A neutral Ti vacancy in Ti₂NbGe₂ [P4/mbm, #127] (periodic cell with 40 atoms) was studied in vdW-DF-cx, where its density of states within about 0.4 eV of the Fermi level equals 0.607 states/eV per atom.

Within SG4, substitutional Pd on the Cu site (5-fold site) in LaCu₂SnSb [Cmme, #67] (1 out of 12) is found to have a density of states within about 0.4 eV of the Fermi level of 0.252 states/eV per atom.

Within LDA (VWN), D024 TiPt₃ [P6₃/mmc, #194] is found to have a density of states within about 0.4 eV of the Fermi level of 0.584 states/eV per atom.

A neutral Al-on-Ga antisite defect in Sr₂GaAl₇ [P-4m2, #115] (periodic cell with 40 atoms) was studied in r2SCAN, where its density of states within about 0.4 eV of the Fermi level equals 0.238 states/eV per atom.

Within HISS, Mn substituting for Hf in MgHfPd2 [Fm-3m] (1 in 8) is found to have a density of states within about 0.4 eV of the Fermi level of 0.454 states/eV per atom, a spin polarisation near the Fermi level of -1.79 %, a net spin moment of the cell of 4.953 μB and a largest spin moment on one atom of 4.662 μB.

Within r2SCAN, VRuCoSi₃ [R3m, #160] is found to have a density of states within about 0.4 eV of the Fermi level of 0.553 states/eV per atom.

Within r²SCAN+SOC, substitutional vanadium on the W site in W₄Mo₅ [I4/mmm, #139] (x_V = 8.33%) is found to have a density of states within about 0.4 eV of the Fermi level of 0.521 states/eV per atom.

Within r2SCAN, Y₃WHf₃N₈ [R-3m, #166] is found to have a density of states within about 0.4 eV of the Fermi level of 0.297 states/eV per atom.

Within LDA, Ca₄Co₈Ga₁₁Ge [Imm2, #44] is found to have a density of states within about 0.4 eV of the Fermi level of 0.665 states/eV per atom.

Ti₂Fe₄AlGa [Pmma, #51] was studied in optB86b-vdW, where its density of states within about 0.4 eV of the Fermi level equals 0.997 states/eV per atom, its spin polarisation near the Fermi level equals -30.11 % and its largest spin moment on one atom equals 0.701 μB.

Substitutional Y on the K site (site 1 of 2) in K₃Ta₂PbO₉ [P-3m1, #164] (1 out of 6) was studied in r²SCAN+SOC, where its density of states within about 0.4 eV of the Fermi level equals 0.000 states/eV per atom.

Within PBEsol, Ru3Ir2Co [P-3m1] is found to have a density of states within about 0.4 eV of the Fermi level of 1.082 states/eV per atom, a spin polarisation near the Fermi level of -5.48 %, a shear modulus (Hill average) of 215.9 GPa, a Young's modulus (Hill average) of 532.3 GPa, an elastic constant C11 of 669.5 GPa and an elastic constant C12 of 194.4 GPa.

Substitutional Au on the Ag site (site 2 of 4) in AgAl [Fmm2, #42] (1 out of 12) was studied in r2SCAN, where its density of states within about 0.4 eV of the Fermi level equals 0.333 states/eV per atom.

Within LDA, a neutral In vacancy in Zr3InC [Pm-3m] (40-atom cell) is found to have a density of states within about 0.4 eV of the Fermi level of 0.639 states/eV per atom.

Within LDA, Y₄CNS₂ [P-3m1, #164] is found to have a density of states within about 0.4 eV of the Fermi level of 0.254 states/eV per atom.

Within r2SCAN, a neutral Fe vacancy (site 2 of 3) in Mn₃Fe₃Ga₂ [Pmmm, #47] (periodic cell with 32 atoms) is found to have a density of states within about 0.4 eV of the Fermi level of 0.612 states/eV per atom, a spin polarisation near the Fermi level of -51.35 %, a net spin moment of the cell of 67.91 μB and a largest spin moment on one atom of 3.680 μB.

Fe substituting for Co (site 3 of 4) in Ta3NbCo8 [P3m1] (1 in 24) was studied in r2SCAN, where its density of states within about 0.4 eV of the Fermi level equals 1.194 states/eV per atom, its spin polarisation near the Fermi level equals -14.13 % and its largest spin moment on one atom equals 2.684 μB.

Within r2SCAN, a neutral Fe-on-Co antisite defect (14-fold site) in FeCo₅Ge₃ [P6₃/mcm, #193] (periodic cell with 36 atoms) is found to have a density of states within about 0.4 eV of the Fermi level of 0.425 states/eV per atom, a spin polarisation near the Fermi level of -17.96 %, a net spin moment of the cell of 36.63 μB and a largest spin moment on one atom of 3.082 μB.

Ba₂CuGa₃Ge₄ [C222, #21] was studied in PBEsol, where its density of states within about 0.4 eV of the Fermi level equals 0.310 states/eV per atom.

Within LAK, W2AlInO8 [Pmmm] is found to have a density of states within about 0.4 eV of the Fermi level of 0.270 states/eV per atom.

A neutral Pt vacancy in HfPtGa₆ [R-3m, #166] (periodic cell with 32 atoms) was studied in r²SCAN-L, where its density of states within about 0.4 eV of the Fermi level equals 0.345 states/eV per atom.

Within r²SCAN+D4+SOC, a neutral Ba vacancy (16-fold site) in Ba₅Al₅Si [P-6m2, #187] (periodic cell with 44 atoms) is found to have a density of states within about 0.4 eV of the Fermi level of 0.509 states/eV per atom.

PtAg3Cu4 [Pmm2] was studied in LAK, where its density of states within about 0.4 eV of the Fermi level equals 0.246 states/eV per atom.

Within r²SCAN+rVV10, a neutral V-on-Co antisite in V2MoCo [Fm-3m] (32-atom cell) is found to have a density of states within about 0.4 eV of the Fermi level of 0.765 states/eV per atom, a spin polarisation near the Fermi level of 29.72 %, a net spin moment of the cell of 5.389 μB and a largest spin moment on one atom of 1.534 μB.

Within LDA, Co₆NiPd [Pmm2, #25] is found to have a density of states within about 0.4 eV of the Fermi level of 1.141 states/eV per atom, a spin polarisation near the Fermi level of -42.66 % and a largest spin moment on one atom of 1.582 μB.

The neutral N interstitial in NiHg₄ [Im-3m, #229] (periodic cell with 25 atoms) was studied in r²SCAN+SOC, where its density of states within about 0.4 eV of the Fermi level equals 0.325 states/eV per atom.

Within HSE12, FeNi3B2 [C2] is found to have a density of states within about 0.4 eV of the Fermi level of 0.241 states/eV per atom, a spin polarisation near the Fermi level of -22.92 % and a largest spin moment on one atom of 3.043 μB.

Within LDA, substitutional Sn on the Ge site in Ti₄GeN₃ [P6₃/mmc, #194] (x_Sn = 16.7%) is found to have a density of states within about 0.4 eV of the Fermi level of 0.458 states/eV per atom.

ZrV₄W [F-43m, #216] was studied in TASK, where its density of states within about 0.4 eV of the Fermi level equals 1.219 states/eV per atom.

Substitutional In on the Al site in LaAg₃Al [I4mm, #107] (1 out of 5) was studied in HSE06, where its density of states within about 0.4 eV of the Fermi level equals 0.593 states/eV per atom.

NiGaSn [F-43m] was studied in HSE06, where its density of states within about 0.4 eV of the Fermi level equals 0.269 states/eV per atom.

Substitutional Ni on the Cr site (next to 8 Cr) in V₃Cr₅ [Im-3m, #229] (1 out of 20) was studied in r2SCAN, where its density of states within about 0.4 eV of the Fermi level equals 0.777 states/eV per atom.